Crystal; Symmetry; System; Functional; Remark; Result
clean InAs(001)-β2(2×4); -; reaction AsH2C(CH3)3(g) → AsHC(CH3)3* + H* (dissociative adsorption) at the two atoms of one dimer (bare As and bare As), the dimer is a top one, 2.96 nm² cell; r2SCAN+rVV10; "not checked against measurements; the adsorbed state is at another site"; adsorption energy prior to reaction, negative for binding -1.02 eV
SrTiO3(001) (tetragonal, TiO2-terminated), starting from the bare surface, with 0.8 O per square nanometre exchanged for 2 F apiece; -; 1.21 nm² cell; r2SCAN+rVV10; -; "mean Bader atomic charge of added F coordinated to 2 Sr and 2 Ti -0.82 e; mean F-Sr bond length for added F bonded to 2 Sr and 2 Ti 2.589 Å; F–Ti bond length averaged over added F with 2 Sr and 2 Ti neighbours 2.140 Å"
diamond cubic Si; Fd-3m; Pt on Si's site next to interstitial H, in its lowest form at each charge; DD-r2SCAN; the spin is unsure; "relaxation volume at charge -1, Fermi level at the top of the valence band 0.7 Å³; relaxation volume (charge state -1, electron reservoir at the CBM) 3.4 Å³; min. slope of formation energy vs. (001) biaxial tensile strain across orientational variants of the defect, q = -1, EF = VBM -55 meV/%; maximum dE_f/dε over defect orientations for biaxial tensile strain in the (001) plane, q = -1, EF at the VBM 52 meV/%; rate of change of the formation energy with uniaxial-stress tensile strain along [110], q = -1, Fermi energy at the valence band edge, lowest value over orientations -91 meV/%; upper limit over orientations of the formation energy vs. tensile strain slope, uniaxial stress along [110], charge -1, Fermi energy at the valence band edge 76 meV/%"
P on Si's site with added H near the interface of HfO2/SiO2 on Si(001); -; 7.2 Å into the Si from interface 1, the upper (001) face of Si against SiO2; r²SCAN; "one site in one model; the passivant doesn't stay bonded at the defect; not checked against measurements"; "E_bind (isolated H atom reference, EF = E_VBM(Si), > 0 if bound) 1.01 eV; energy required to remove H as a free atom with EF at the center of the Si bandgap 1.18 eV; energy required to remove H as a free atom with EF at the bottom of the Si conduction band 1.56 eV"
monoclinic HfO2; P21/c; (C_{O}–Ca_{Hf}) defect complex, charge 0, spin 1, on the O site with 3 Hf at a mean 2.08 Å, about C1 symmetry, nucleus: Hf with 6 O at 2.10 to 2.17 Å and 1 C at 2.34 Å, 2.34 Å from the atom with the most spin; HSE06; the isotropic part lacks core polarization; "¹⁷⁷Hf principal hyperfine coupling constant (smallest in magnitude) 48.6 MHz; principal component of A(¹⁷⁷Hf) with the second-largest magnitude 50.1 MHz; hafnium-177 hyperfine interaction tensor eigenvalue farthest from zero 65.1 MHz"
rutile (TiO2); -; Ru_{Ti}, charge 0, spin 1, about D2h symmetry, nucleus: Ti with 6 O at 1.91 to 1.99 Å, 3.59 Å from the atom with the most spin, mean of 4 alike; DD-PBE0 on HSE06 geometries; -; ∫(ρ↑ − ρ↓) dV over the atom's Voronoi cell 0.012 electrons
reaction MoO2(acac)2* → MoO2(CH3C(O)CHC(CH2)O)(acac)* + H* on Mo(321) precovered with 9.0 NH per nm²; -; 1.67 nm² cell, acac: acetylacetonate; RPBE//rev-vdW-DF2; "the layer rearranges into a higher form than its reference, and a lower one may exist; the search may have missed a lower arrangement of the layer"; "forward activation barrier from the adsorbed reactant 0.49 eV; Ea,app (from the gas-phase reactant) -0.21 eV"
adsorbed Co monomer on Cu(111) with a quarter monolayer of Co alloyed into the top layer; -; -; PBEsol; "not checked against measurements; the added element's arrangement is assumed"; "activation energy for adatom hopping along the easiest direction 0.811 eV; exchange diffusion barrier with a surface atom 1.379 eV"